Calculated properties

We ran HSE06+D3 on Zr2Sn3S7Se3 (space group Cm) and found that its calculated minimum direct energy gap is 1.843 eV.

We ran r2SCAN on a S-on-Se substitution (SSe) in HgAl2SeTe3 (space group #1) (substituted fraction x = 1/5) and found that its ΔE_sub is -0.2 eV.

When a neutral vacant Sc site (VSc) in Sc2Au2Zn3 (space group #12) (28 atoms/cell) is calculated with r2SCAN, the D(E) averaged from about 0.4 eV below to about 0.4 eV above E_F is 0.520 states/eV per atom.

We ran PBEsol on the (111) Fe surface (space group #225) (t_film = 5.9 Å) and found that its D(E) averaged from about 0.2 eV below to about 0.2 eV above E_F is 1.794 states/eV per atom and its spin polarization P close to the Fermi level is 35.33 %.